Simulation summary

vapor-phase conversion of Ni(CO)3 into NiH(SH)(CO)3 via H2S oxidative addition by transition-state theory with Eckart tunneling on PBE0-D3(BJ)//ωB97X-D3(BJ) (remark: the same calculation in ωB97M-V missed its lab check on rates; may be far slower at low pressure) → log₁₀ of the rate coefficient in cm³ molecule⁻¹ s⁻¹ at 100 °C in the high-pressure limit -25.9, log₁₀ of the rate coefficient in cm³ molecule⁻¹ s⁻¹ at 200 °C in the high-pressure limit -23.1, log₁₀ of the rate coefficient in cm³ molecule⁻¹ s⁻¹ at 300 °C in the high-pressure limit -21.3, log₁₀ of the rate coefficient in cm³ molecule⁻¹ s⁻¹ at 400 °C in the high-pressure limit -20.0
the gas-phase protolysis Ru(OH)2F3 + H2O → Ru(OH)3F2 + HF by transition-state theory with Eckart tunneling on r2SCAN-D4//ωB97X-D3(BJ) (remark: the same calculation in ωB97M-V missed its lab check on rates) → log₁₀ of the rate coefficient in cm³ molecule⁻¹ s⁻¹ at 100 °C in the high-pressure limit -12.7, log₁₀ of the rate coefficient in cm³ molecule⁻¹ s⁻¹ at 200 °C in the high-pressure limit -12.9, log₁₀ of the rate coefficient in cm³ molecule⁻¹ s⁻¹ at 300 °C in the high-pressure limit -13.0, log₁₀ of the rate coefficient in cm³ molecule⁻¹ s⁻¹ at 400 °C in the high-pressure limit -13.0
protolysis reaction Ta(CH3)3Cl2(g) + CH3C(O)OH(g) → Ta(CH3C(O)O)(CH3)2Cl2(g) + CH4(g) by transition-state theory with Eckart tunneling on PW6B95-D3(BJ)//ωB97X-D3(BJ) (remark: the same calculation in ωB97M-V missed its lab check on rates) → log₁₀ of the rate coefficient in cm³ molecule⁻¹ s⁻¹ at 100 °C in the high-pressure limit -16.9, log₁₀ of the rate coefficient in cm³ molecule⁻¹ s⁻¹ at 200 °C in the high-pressure limit -16.6, log₁₀ of the rate coefficient in cm³ molecule⁻¹ s⁻¹ at 300 °C in the high-pressure limit -16.5, log₁₀ of the rate coefficient in cm³ molecule⁻¹ s⁻¹ at 400 °C in the high-pressure limit -16.3
gas-phase protolysis SiH(N(CH3)2)3 + PH3 → CH3N(CH3)SiH(PH2)N(CH3)CH3 + HN(CH3)2 by transition-state theory with Eckart tunneling on PW6B95-D3(BJ)//ωB97X-D3(BJ) (remark: the same calculation in ωB97M-V missed its lab check on rates) → log₁₀ of the rate coefficient in cm³ molecule⁻¹ s⁻¹ at 100 °C in the high-pressure limit -33.6, log₁₀ of the rate coefficient in cm³ molecule⁻¹ s⁻¹ at 200 °C in the high-pressure limit -29.4, log₁₀ of the rate coefficient in cm³ molecule⁻¹ s⁻¹ at 300 °C in the high-pressure limit -26.6, log₁₀ of the rate coefficient in cm³ molecule⁻¹ s⁻¹ at 400 °C in the high-pressure limit -24.6
gas-phase protolysis Pt(acac)2 + CH3CH(CH3)OH → Pt(CH3CH(CH3)O)(acac) + Hacac, Hacac: acetylacetone (enol), acac: acetylacetonate by transition-state theory with Eckart tunneling on ωB97M-V//ωB97X-D3(BJ) (remark: this method missed its lab check on rates) → log₁₀ of the rate coefficient in cm³ molecule⁻¹ s⁻¹ at 100 °C in the high-pressure limit -30.5, log₁₀ of the rate coefficient in cm³ molecule⁻¹ s⁻¹ at 200 °C in the high-pressure limit -26.1, log₁₀ of the rate coefficient in cm³ molecule⁻¹ s⁻¹ at 300 °C in the high-pressure limit -24.0, log₁₀ of the rate coefficient in cm³ molecule⁻¹ s⁻¹ at 400 °C in the high-pressure limit -22.7
gas-phase ligand exchange Ni(acac)2 + Al(CH3)3 → Ni(acac)(CH3) + Al(acac)(CH3)2, acac: acetylacetonate by transition-state theory with Eckart tunneling on ωB97M-V//ωB97X-D3(BJ) (remark: not checked against measurements; a ground state's spin is unsure; overstated, as the saddle lies below the reactants) → log₁₀ of the rate coefficient in cm³ molecule⁻¹ s⁻¹ at 100 °C in the high-pressure limit -10.3, log₁₀ of the rate coefficient in cm³ molecule⁻¹ s⁻¹ at 200 °C in the high-pressure limit -11.5, log₁₀ of the rate coefficient in cm³ molecule⁻¹ s⁻¹ at 300 °C in the high-pressure limit -12.4, log₁₀ of the rate coefficient in cm³ molecule⁻¹ s⁻¹ at 400 °C in the high-pressure limit -12.9
the gas-phase protolysis Ta(OH)3Br2 + H2O → Ta(OH)4Br + HBr by transition-state theory with Eckart tunneling on CCSD(T)//ωB97X-D3(BJ) (remark: the same calculation in ωB97M-V missed its lab check on rates; overstated, as the saddle lies below the reactants; its basis overbinds saddles with such heavy atoms, so the barrier is probably too low) → log₁₀ of the rate coefficient in cm³ molecule⁻¹ s⁻¹ at 100 °C in the high-pressure limit -13.3, log₁₀ of the rate coefficient in cm³ molecule⁻¹ s⁻¹ at 200 °C in the high-pressure limit -13.5, log₁₀ of the rate coefficient in cm³ molecule⁻¹ s⁻¹ at 300 °C in the high-pressure limit -13.6, log₁₀ of the rate coefficient in cm³ molecule⁻¹ s⁻¹ at 400 °C in the high-pressure limit -13.6
gas-phase ligand exchange between Ta(CH3)3Cl2 and GeH4 to form TaH(CH3)3Cl and GeH3Cl by transition-state theory with Eckart tunneling on CCSD(T)//ωB97X-D3(BJ) (remark: not checked against measurements; its basis overbinds saddles with such heavy atoms, so the barrier is probably too low) → log₁₀ of the rate coefficient in cm³ molecule⁻¹ s⁻¹ at 100 °C in the high-pressure limit -32.4, log₁₀ of the rate coefficient in cm³ molecule⁻¹ s⁻¹ at 200 °C in the high-pressure limit -28.3, log₁₀ of the rate coefficient in cm³ molecule⁻¹ s⁻¹ at 300 °C in the high-pressure limit -25.7, log₁₀ of the rate coefficient in cm³ molecule⁻¹ s⁻¹ at 400 °C in the high-pressure limit -23.8
gas-phase ligand exchange Ru(CH3)Cp(CO)2 + SiH3N(CH3)2 → Ru(N(CH3)2)Cp(CO)2 + SiH3CH3 by transition-state theory with Eckart tunneling on PBE0-D3(BJ)//ωB97X-D3(BJ) (remark: not checked against measurements) → log₁₀ of the rate coefficient in cm³ molecule⁻¹ s⁻¹ at 100 °C in the high-pressure limit -50.5, log₁₀ of the rate coefficient in cm³ molecule⁻¹ s⁻¹ at 200 °C in the high-pressure limit -43.4, log₁₀ of the rate coefficient in cm³ molecule⁻¹ s⁻¹ at 300 °C in the high-pressure limit -38.7, log₁₀ of the rate coefficient in cm³ molecule⁻¹ s⁻¹ at 400 °C in the high-pressure limit -35.4
gas-phase ligand exchange between SnH2Cl2 and SiH4 to form SnH3Cl and SiH3Cl by transition-state theory with Eckart tunneling on PBE0-D3(BJ)//ωB97X-D3(BJ) (remark: not checked against measurements) → log₁₀ of the rate coefficient in cm³ molecule⁻¹ s⁻¹ at 100 °C in the high-pressure limit -30.4, log₁₀ of the rate coefficient in cm³ molecule⁻¹ s⁻¹ at 200 °C in the high-pressure limit -26.7, log₁₀ of the rate coefficient in cm³ molecule⁻¹ s⁻¹ at 300 °C in the high-pressure limit -24.3, log₁₀ of the rate coefficient in cm³ molecule⁻¹ s⁻¹ at 400 °C in the high-pressure limit -22.5
protonolysis reaction W(OH)Br4(g) + H2O(g) → W(OH)2Br3(g) + HBr(g) by transition-state theory with Eckart tunneling on PBE0-D3(BJ)//ωB97X-D3(BJ) (remark: the same calculation in ωB97M-V missed its lab check on rates; strong spin-orbit coupling is left out) → log₁₀ of the rate coefficient in cm³ molecule⁻¹ s⁻¹ at 100 °C in the high-pressure limit -14.8, log₁₀ of the rate coefficient in cm³ molecule⁻¹ s⁻¹ at 200 °C in the high-pressure limit -14.6, log₁₀ of the rate coefficient in cm³ molecule⁻¹ s⁻¹ at 300 °C in the high-pressure limit -14.4, log₁₀ of the rate coefficient in cm³ molecule⁻¹ s⁻¹ at 400 °C in the high-pressure limit -14.3
gas-phase oxidative addition Ir(EtCp)(CO) + NH3 → IrH(EtCp)(NH2)(CO) by transition-state theory with Eckart tunneling on r2SCAN-D4//ωB97X-D3(BJ) (remark: the same calculation in ωB97M-V missed its lab check on rates; needs a change of spin, so may be far slower; overstated, as the saddle lies below the reactants; may be far slower at low pressure; strong spin-orbit coupling is left out) → log10(k∞/cm³ molecule⁻¹ s⁻¹) at 100 °C on the singlet surface -9.3, log10(k∞/cm³ molecule⁻¹ s⁻¹) at 200 °C on the singlet surface -9.8, log10(k∞/cm³ molecule⁻¹ s⁻¹) at 300 °C on the singlet surface -10.4, log10(k∞/cm³ molecule⁻¹ s⁻¹) at 400 °C on the singlet surface -10.9
the gas-phase protolysis W(OH)Cl4 + H2O → W(OH)2Cl3 + HCl by transition-state theory with Eckart tunneling on ωB97M-V//ωB97X-D3(BJ) (remark: this method missed its lab check on rates; strong spin-orbit coupling is left out) → log₁₀ of the rate coefficient in cm³ molecule⁻¹ s⁻¹ at 100 °C in the high-pressure limit -14.1, log₁₀ of the rate coefficient in cm³ molecule⁻¹ s⁻¹ at 200 °C in the high-pressure limit -14.0, log₁₀ of the rate coefficient in cm³ molecule⁻¹ s⁻¹ at 300 °C in the high-pressure limit -13.9, log₁₀ of the rate coefficient in cm³ molecule⁻¹ s⁻¹ at 400 °C in the high-pressure limit -13.8
gas-phase ligand exchange between In(CH3)3 and SiCl(CH3)3 to form In(CH3)2Cl and Si(CH3)4 by transition-state theory with Eckart tunneling on PBE0-D3(BJ)//ωB97X-D3(BJ) (remark: not checked against measurements) → log₁₀ of the rate coefficient in cm³ molecule⁻¹ s⁻¹ at 100 °C in the high-pressure limit -33.6, log₁₀ of the rate coefficient in cm³ molecule⁻¹ s⁻¹ at 200 °C in the high-pressure limit -29.8, log₁₀ of the rate coefficient in cm³ molecule⁻¹ s⁻¹ at 300 °C in the high-pressure limit -27.4, log₁₀ of the rate coefficient in cm³ molecule⁻¹ s⁻¹ at 400 °C in the high-pressure limit -25.6
the gas-phase silylation Cu(acac)2 + SiHCl3 → Cu(SiCl3)(acac) + Hacac, Hacac: acetylacetone (enol), acac: acetylacetonate by transition-state theory with Eckart tunneling on PW6B95-D3(BJ)//ωB97X-D3(BJ) (remark: not checked against measurements) → log₁₀ of the rate coefficient in cm³ molecule⁻¹ s⁻¹ at 100 °C in the high-pressure limit -32.0, log₁₀ of the rate coefficient in cm³ molecule⁻¹ s⁻¹ at 200 °C in the high-pressure limit -28.5, log₁₀ of the rate coefficient in cm³ molecule⁻¹ s⁻¹ at 300 °C in the high-pressure limit -26.1, log₁₀ of the rate coefficient in cm³ molecule⁻¹ s⁻¹ at 400 °C in the high-pressure limit -24.4
protonolysis reaction TiF4(g) + CH3SH(g) → Ti(CH3S)F3(g) + HF(g) by transition-state theory with Eckart tunneling on PW6B95-D3(BJ)//ωB97X-D3(BJ) (remark: the same calculation in ωB97M-V missed its lab check on rates) → log₁₀ of the rate coefficient in cm³ molecule⁻¹ s⁻¹ at 100 °C in the high-pressure limit -24.2, log₁₀ of the rate coefficient in cm³ molecule⁻¹ s⁻¹ at 200 °C in the high-pressure limit -22.0, log₁₀ of the rate coefficient in cm³ molecule⁻¹ s⁻¹ at 300 °C in the high-pressure limit -20.5, log₁₀ of the rate coefficient in cm³ molecule⁻¹ s⁻¹ at 400 °C in the high-pressure limit -19.4
the gas-phase protolysis SiHCl2OH + H2O → SiCl2(OH)2 + H2 by transition-state theory with Eckart tunneling on CCSD(T)//ωB97X-D3(BJ) (remark: the same calculation in ωB97M-V missed its lab check on rates) → log₁₀ of the rate coefficient in cm³ molecule⁻¹ s⁻¹ at 100 °C in the high-pressure limit -33.5, log₁₀ of the rate coefficient in cm³ molecule⁻¹ s⁻¹ at 200 °C in the high-pressure limit -29.5, log₁₀ of the rate coefficient in cm³ molecule⁻¹ s⁻¹ at 300 °C in the high-pressure limit -26.8, log₁₀ of the rate coefficient in cm³ molecule⁻¹ s⁻¹ at 400 °C in the high-pressure limit -24.9
gas-phase reaction Ru(C2H5)Cp(CO)2 + Si(CH3)(OSiH3)3 → Ru(C2H5)(CH3)(CO)2 + Si(OSiH3)3(cyclo[CHCHCHCHCH]), second reactant: a molecular model of a methyl; surface modeled: a low-k organosilicate by transition-state theory with Eckart tunneling on ωB97M-V//ωB97X-D3(BJ) (remark: not checked against measurements; another of the model's groups binds in the highest saddle, which may lie too low; part of the path wasn't followed, so the barrier may be higher) → log₁₀ of the rate coefficient in cm³ molecule⁻¹ s⁻¹ at 100 °C in the high-pressure limit -53.7, log₁₀ of the rate coefficient in cm³ molecule⁻¹ s⁻¹ at 200 °C in the high-pressure limit -46.0, log₁₀ of the rate coefficient in cm³ molecule⁻¹ s⁻¹ at 300 °C in the high-pressure limit -41.0, log₁₀ of the rate coefficient in cm³ molecule⁻¹ s⁻¹ at 400 °C in the high-pressure limit -37.4
gas-phase oxidative addition RhCp + H2S → RhHCp(SH) by transition-state theory with Eckart tunneling on ωB97M-V//ωB97X-D3(BJ) (remark: this method missed its lab check on rates; in ωB97M-V at 300 °C it's limited by collisions, so only an upper bound; part of the path wasn't followed, so the barrier may be higher; needs a change of spin, so may be far slower; overstated, as the saddle lies below the reactants; may be far slower at low pressure) → log₁₀ k∞ at 100 °C (triplet PES, k∞ in cm³ molec⁻¹ s⁻¹) -9.4, log₁₀ k∞ at 200 °C (triplet PES, k∞ in cm³ molec⁻¹ s⁻¹) -9.3, log₁₀ k∞ at 300 °C (triplet PES, k∞ in cm³ molec⁻¹ s⁻¹) -9.3, log₁₀ k∞ at 400 °C (triplet PES, k∞ in cm³ molec⁻¹ s⁻¹) -9.3
the gas-phase ligand exchange SiHCl2CH3 + Al(CH3)3 → SiHCl(CH3)2 + Al(CH3)2Cl by transition-state theory with Eckart tunneling on CCSD(T)//ωB97X-D3(BJ) (remark: not checked against measurements) → log₁₀ of the rate coefficient in cm³ molecule⁻¹ s⁻¹ at 100 °C in the high-pressure limit -27.0, log₁₀ of the rate coefficient in cm³ molecule⁻¹ s⁻¹ at 200 °C in the high-pressure limit -24.6, log₁₀ of the rate coefficient in cm³ molecule⁻¹ s⁻¹ at 300 °C in the high-pressure limit -23.0, log₁₀ of the rate coefficient in cm³ molecule⁻¹ s⁻¹ at 400 °C in the high-pressure limit -21.8
the gas-phase ligand exchange TaH3Br2 + SiH4 → TaH4Br + SiH3Br by transition-state theory with Eckart tunneling on CCSD(T)//ωB97X-D3(BJ) (remark: not checked against measurements; its basis overbinds saddles with such heavy atoms, so the barrier is probably too low) → log₁₀ of the rate coefficient in cm³ molecule⁻¹ s⁻¹ at 100 °C in the high-pressure limit -27.4, log₁₀ of the rate coefficient in cm³ molecule⁻¹ s⁻¹ at 200 °C in the high-pressure limit -23.4, log₁₀ of the rate coefficient in cm³ molecule⁻¹ s⁻¹ at 300 °C in the high-pressure limit -21.1, log₁₀ of the rate coefficient in cm³ molecule⁻¹ s⁻¹ at 400 °C in the high-pressure limit -20.0
protonolysis reaction W(OH)2Cl3(g) + H2O(g) → W(OH)3Cl2(g) + HCl(g) by transition-state theory with Eckart tunneling on r2SCAN-D4//ωB97X-D3(BJ) (remark: the same calculation in ωB97M-V missed its lab check on rates; strong spin-orbit coupling is left out) → log₁₀ of the rate coefficient in cm³ molecule⁻¹ s⁻¹ at 100 °C in the high-pressure limit -13.9, log₁₀ of the rate coefficient in cm³ molecule⁻¹ s⁻¹ at 200 °C in the high-pressure limit -13.9, log₁₀ of the rate coefficient in cm³ molecule⁻¹ s⁻¹ at 300 °C in the high-pressure limit -13.8, log₁₀ of the rate coefficient in cm³ molecule⁻¹ s⁻¹ at 400 °C in the high-pressure limit -13.8